| crystal | space group | case | method | remark | result |
|---|---|---|---|---|---|
| Al(CH₂CHCH₂)(N(CH₃)₂)* → Al(CH₂CHCH₂)* + N(CH₃)₂* on Al/Co-terminated CoAl(110) | - | - | harmonic transition-state theory on r²SCAN+rVV10//rev-vdW-DF2 | the same calculation in rev-vdW-DF2 missed its lab check on barriers; the slab's lower magnetic state isn't used | log10(k_f/s⁻¹) at 200 °C 3.9; log10(k_f/s⁻¹) at 300 °C 5.6; log10(k_f/s⁻¹) at 400 °C 6.8; log10 of the reverse rate constant in s⁻¹ at 300 °C, per site at unit coverages 5.5 |
| aqueous [In(C2H4NO2)(H2O)4]²⁺ | - | octahedral, singlet, ligand bound by 1 O on N and 1 carbonyl O, protonated at amide N; ligand, in any protonation state: acetohydroxamate | ωB97M-V/SMD//B3LYP-D4 with no outer waters | - | ε_HOMO -9.344 eV; ε_LUMO (orbital may be diffuse) -0.051 eV; solvation free energy (continuum model) -943.4 kJ/mol; dipole moment μ about the centre of mass 11.63 D |
| ullmannite NiSbS | - | DFT-r2SCAN optimised crystal structure | HSE06 + Boltzmann transport with a constant mean free path | not checked against measurements | orbital contribution to the transverse MR ratio (3-axis avg., B·λ = 100 T·nm) 0.96 %; orbital contribution to the transverse MR ratio (3-axis avg., B·λ = 1000 T·nm) 58 %; relative resistivity change from orbital motion in a longitudinal magnetic field, averaged over three axes at Bℓ = 100 T nm 0.32 %; relative resistivity change from orbital motion in a longitudinal magnetic field, averaged over three axes at Bℓ = 1000 T nm 8.3 % |
| aqueous conversion of [CoBr(H2O)5]⁺ (octahedral, quartet) to [CoBr(H2O)4]⁺ (trigonal bipyramidal, quartet) | - | water gained or lost referenced to the liquid | LC-ωPBE-D3(BJ)/SMD//B3LYP-D4 with no outer waters | not checked against measurements | change in standard Gibbs free energy at 25 °C 6.0 kJ/mol |
| an isolated pair of neutral Al and Os atoms | - | lowest electronic state found, relative to the separate atoms | scalar-relativistic MP2 | not checked against measurements; lacks spin-orbit coupling, which matters here | interaction energy ΔE_int at 0.9 Å 179.4 eV; interaction energy ΔE_int at 1 Å 112.7 eV; interaction energy ΔE_int at 1.1 Å 70.94 eV; interaction energy ΔE_int at 1.2 Å 45.18 eV; interaction energy ΔE_int at 1.3 Å 29.05 eV; interaction energy ΔE_int at 1.4 Å 18.47 eV |
| amorphous InGaZnO4 | - | O atom (bonded to 2 In, 1 Ga and 1 Zn; 3.01 Å from the defect) at an O vacancy holding one H (charge -1; as H on metal; the missing O was bonded to 3 In and 1 Ga; nearest metals In at 2.1 Å, In at 2.3 Å, Ga at 2.4 Å, In at 2.6 Å and Ga at 3.7 Å) | LAK on r²SCAN geometries | such values missed their lab check; a learned potential made the glass; metals trap two of the electrons, and in HSE06 such forms are almost never as stable as charge +1 | ¹⁷O QCC (C_Q) -1.47 MHz |
| near-interfacial oxygen vacancy in the Al₂O₃/Al₀.₂₅Ga₀.₇₅N(0001) system | - | 1.7 Å into amorphous Al₂O₃ from interface 2 (N face, (0001̄), of Al₀.₂₅Ga₀.₇₅N), site bonded to 3 Al | HISS | one site in one model; the defect moves or rebonds away from this site; a lower structure may be missing; the same calculation in HSE06 missed its lab check | (+2/0) charge transition level above the VBM of Al₀.₂₅Ga₀.₇₅N 2.95 eV |
| gas-phase EI fragmentation pathway Ti(GeH₃)Cl₃ + e⁻ → Ti(GeH₃)Cl₂ + Cl⁺ + 2e⁻ | - | - | ωB97M-V//ωB97X-D3(BJ) | not checked against measurements | reaction threshold energy from thermochemistry at 0 K 17.06 eV |
| clean Ru(0001) surface | - | surface Ru atom (bonded to H and 9 Ru, and to C of the adsorbate; level with the adsorbate-free surface's top heavy atom; one of 2 alike) beside intact adsorbed Ta(NMe2)5, adsorbate coverage of 0.99 per nm² | r²SCAN+rVV10 | at best metastable, as a reacted form is lower | Ru–H bond length 1.93 Å; minimum Ru–Ru bond length 2.57 Å; maximum Ru–Ru bond length 2.75 Å; Ru–C bond length to the adsorbate 2.59 Å |
| clean C54-TiSi₂(001) slab | - | Al atom (bonded to O and 2 C, and to Si and 2 Ti of the surface) of intact adsorbed AlMe2(OiPr), adsorbate coverage of 0.64 per nm² | r²SCAN+rVV10 | the thin slab distorts; the surface is metastable, as it has a lower form; a bond of the surface opens | Al–O bond length 1.89 Å; shortest Al-C bond distance 2.05 Å; Al-C bond length (max) 2.09 Å; bond length between adsorbate Al and surface Si 2.60 Å; smallest r(Al–Ti) to a substrate atom 2.92 Å; longest Al–Ti(surf) bond length 3.01 Å |
| β-Ga₂O₃ | C2/m | As_O, O site with Ga coordination number 3 and average bond distance 1.91 Å, supercell moment 0 μB for charge +3, 1 μB for charge +2, metastable atomic arrangement for charge +3 | DD-r²SCAN | it has rearranged away from the named sites; a lower electronic state was found; one charge is never the lowest (negative U); such values missed their lab check | reorganisation energy λ for q = +3, starting at the q = +2 equilibrium geometry 2.13 eV; HR factor, q = +3, starting at the q = +2 geometry 43; effective mode energy in charge state +3, one-dimensional +3/+2 configuration coordinate 47 meV; reorganisation energy λ for q = +2, starting at the q = +3 equilibrium geometry 1.99 eV; HR factor, q = +2, starting at the q = +3 geometry 65; effective mode energy in charge state +2, one-dimensional +3/+2 configuration coordinate 28 meV |
| reaction MoCl* → Mo* + Cl* on Mo/N-terminated β-Mo2N(001) | - | - | harmonic transition-state theory on r²SCAN+rVV10//rev-vdW-DF2 | the same calculation in rev-vdW-DF2 missed its lab check on barriers | log10(k_f/s⁻¹) at 200 °C 6.5; log10(k_f/s⁻¹) at 300 °C 7.5; log10(k_f/s⁻¹) at 400 °C 8.2; log10 of the reverse rate constant in s⁻¹ at 300 °C, per site at unit coverages 12.2 |
| Ge-I | - | Hᵢ, charge state +1 | r2SCAN | - | H–Ge distance to the 2 nearest Ge neighbors 1.66 Å; distance from H to each of its 3rd to 8th closest Ge neighbors 3.20 Å |
| reaction LuOF(g) + e⁻ → LuO(g) + F⁻(g) | - | - | CCSD(T)//ωB97X-D3(BJ) | not checked against measurements | reaction threshold energy from thermochemistry at 0 K 2.34 eV |
| Sb-doped 4H-SiC (P6₃mc, 1.0×10²¹ cm⁻³, 2.08% of C sites substituted) | - | neutral impurity under periodic boundary conditions, hexagonal-layer site surrounded by 4 Si, site-symmetry group 3m, cell held at the undoped r2SCAN lattice, without spin-orbit coupling | r2SCAN | the same calculation in HSE06 missed its lab check; another form is close in energy, and other methods may prefer it; the Fermi level is uncertain | Fermi level relative to the valence band maximum 2.542 eV |
| bare Mo(110) | - | H2O adsorbed on a full inhibitor layer of bis(dimethylamino)dimethylsilane (bound by SiMe2(NMe2)2 → SiC6H17N2* + ½ H2; 2.0 per nm²), 1.54 nm² cell, gas at 10 Pa | transition-state theory on optB88-vdW//r²SCAN+rVV10 | r2SCAN+rVV10 missed its lab check on layers' densities and losses; includes a rearrangement of the surface | log₁₀ of the equilibrium fractional surface coverage of the undissociated molecule at 250 °C, reactions excluded -10.7 |
| the gas-phase dissociation InMe(NH2)⁺ → In(NH2) + CH3⁺ | - | - | ωB97M-V//ωB97X-D3(BJ) | not checked against measurements | E_diss at 0 K 4.35 eV |
| reaction Ni(CH3C(O)CC(CH3)O)(acac)* → Ni(acac)* + CH3C(O)CC(CH3)O* on Al/Ni-terminated NiAl(110) | - | acac: acetylacetonate | harmonic transition-state theory on rev-vdW-DF2 | this method missed its lab check on barriers; no saddle was found on the path | log10(k_f/s⁻¹) at 200 °C 10.2; log10(k_f/s⁻¹) at 300 °C 10.8; log10(k_f/s⁻¹) at 400 °C 11.2; log10 of the reverse rate constant in s⁻¹ at 300 °C, per site at unit coverages 11.9 |
| rutile SnO₂ | P4₂/mnm | Mn_Sn, chemical potentials referenced to the elemental phases | r²SCAN with HSE06 band edges | not checked against measurements | defect formation energy at mid-gap 0.05 eV; thermodynamically stable charge state at E_F = E_VBM + E_g/2 0.00 e |
| beta-Si₃N₄ | - | nearest-neighbor Ge_Si–O_N pair, charge -1, on the N site with 3 Si at 1.73 Å, atom: Si with 1 O at 1.63 Å and 3 N at 1.73 to 1.74 Å, 1.6 Å from the defect | PBEsol ΔSCF on r²SCAN geometries | such values missed their lab check; the frozen core may make Si's shifts 10 to 20% too large | Si 2p core-electron binding energy shift (ΔCEBE) relative to the pristine lattice -0.12 eV |
| diamond cubic Si | - | nearest-neighbor N_Si–Pt_Si pair, charge 0, spin 1/2, about C1 symmetry, nucleus: Si with 4 Si at 2.35 to 2.36 Å, 5.98 Å from the atom with the most spin | r²SCAN on HSE06 geometries | this charge is never the stable one | N↑ − N↓ in the atom's Voronoi cell 0.032 electrons |
| YAgSn | P6₃mc | DFT-r2SCAN optimised crystal structure | HSE06 | - | mean Fermi velocity v_F 6.26 ×10⁵ m/s |
| Pt₂Si | I4/mmm | Pt excess of 0.2 at.% | RPBE + dilute-defect thermodynamics | the same calculation in r2SCAN missed its lab check on diffusion in compounds; a lower path may exist | apparent activation energy for diffusion parallel to c by the Si vacancy mechanism at 300 °C, formation and migration energies combined 3.51 eV; E_a = E_f + E_m for diffusion along [001] mediated by Pt antisite-vacancy pairs at 300 °C, effective value 3.50 eV; E_a = E_f + E_m for diffusion along [001] mediated by Si antisite-vacancy pairs at 300 °C, effective value 6.37 eV; Q_2V,eff (∥ c, 300 °C), E_f,2V + E_m,2V 2.82 eV; c-axis effective activation energy for diffusion mediated by Si interstitials at 300 °C, E_f + E_m 5.16 eV |
| gas-phase ion-pair process e⁻ + ZrCl₂(OH)₂ → ZrCl₂(OH)⁺ + OH⁻ + e⁻ | - | - | B2GP-PLYP-D3(BJ)//ωB97X-D3(BJ) | not checked against measurements | reaction threshold energy from thermochemistry at 0 K 11.06 eV |
| gas-phase silyl-transfer TS leading from the reactants SiH₃I and SiH₄ to the products Si₂H₆ and HI | - | singlet PES | ωB97X-D3(BJ) | - | forming H–I bond length 2.13 Å; Mayer's bond order for the nascent hydrogen-iodine bond 0.28 |
| Al atom dissolved interstitially in amorphous In₂O₃ | - | charge state +3, averaged over cells | r2SCAN | a learned potential made the glass | Bader atomic charge of Al at the migration starting point 2.57 e; total magnetic moment in the initial state of migration 0 μ_B; closest-atom distance from Al at the starting site for migration 1.79 Å; elastic strain energy of the glass network at the start of migration 5.32 eV |
| amorphous multicomponent oxide with In, Ga and Zn cations in a mole ratio of 1:2:1 | - | O atom (bonded to 1 In and 2 Ga; 2.99 Å from the defect) at an O vacancy (charge 0; the missing O was bonded to 3 In and 1 Ga; nearest metals In at 1.3 Å, Ga at 2.0 Å, In at 2.4 Å, In at 2.5 Å and Zn at 3.1 Å) | r2SCAN | such values missed their lab check; a learned potential made the glass | ¹⁷O QCC (C_Q) 5.56 MHz; electric field gradient asymmetry parameter 0.17 |
| O in the asymmetric 52.2° Σ75 GB with boundary planes (3 4̄ 0) and (2 1̄1 10) in CsCl-structure RuAl | - | lowest arrangement found, 1.5 solute atoms per nm² | PBEsol | not checked against measurements | average segregation energy per impurity atom with respect to its preferred site in bulk RuAl (negative = favourable) -1.86 eV |
| pair of neutral Na and Hf atoms in vacuum | - | lowest electronic state found, relative to the separated-atom limit | scalar-relativistic CCSD(T) | not checked against measurements; lacks spin-orbit coupling, which matters here | interaction energy ΔE_int at 1.5 Å 13.37 eV; interaction energy ΔE_int at 1.6 Å 9.361 eV; interaction energy ΔE_int at 1.8 Å 4.891 eV; interaction energy ΔE_int at 2 Å 2.715 eV; interaction energy ΔE_int at 2.2 Å 1.526 eV; interaction energy ΔE_int at 2.8 Å -0.086 eV |
| gas-phase dissociative ionization e⁻ + HfCpH → HfH⁺ + Cp + 2 e⁻ | - | - | ωB97M-V//ωB97X-D3(BJ) | not checked against measurements; a ground state's spin is unsure; spin-contaminated; a structure keeps a stray imaginary mode | reaction threshold energy from thermochemistry at 0 K 11.31 eV |
| the C54 TiSi2(001) / 3 atomic planes of Ta-terminated rock-salt TaN(111) / bcc Mo(110) junction | - | listed from the bottom up, matched at 6:14:16 surface cells, strained by up to 2.5%, each crystal's close-packed rows turned from the last one's by 18° then 0°, with a the shortest axis and c the longest | LAK + Landauer transport | the same calculation in r2SCAN missed its lab check on sharp joins of pure metals; an idealized interface | specific resistance 2.67 fΩ m²; average reflected fraction of electrons incident from the lower TiSi₂ crystal 54.5 %; ⟨R⟩ for electrons impinging from the top Mo lead 77.2 %; specific Landauer conductance (per unit area) 0.2471 ×10¹⁵ S/m² |
| amorphous SiO₂ surface with an OH density of 4.1 nm⁻² | - | reaction pyrrole → NC4H4* + H* (by N-H scission, opening one of the surface's Si-O bonds), 1.45 nm² supercell | r²SCAN+rVV10 | one patch of a glass that a learned potential made; the slab has a lower form | H–O separation at the saddle point for the bond that forms 1.17 Å; N–Si separation at the saddle point for the bond that forms 1.99 Å; d_TS(N–H) of the bond cleaved in the reaction 1.31 Å; d_TS(O–Si) of the bond cleaved in the reaction 1.85 Å; lower bound on ν_imag of the transition state 1038 cm⁻¹ |